## VWTa2Te8 [P3m1, no. 156]
GAM results
theoretical band gap: 0.0 eV

## Ni3GeS4 [Pc, no. 7]
HSE06 results
remark: doubtful: it includes the strain energy of another functional's geometry
energy relative to the I-42m order: -47.24 meV/atom

## AlCo3 [P4/mmm, no. 123]
PBEsol results
formation energy: -0.2 eV per atom

## Cu2PtAg [P2/c, no. 13], (001) plane strained biaxially by +1%
PBEsol results
density of states within about 0.2 eV of the Fermi level: 0.381 states/eV per atom
energy relative to the unstrained cell: 2.341 meV/atom
mean in-plane stress, positive in tension: 2.817 GPa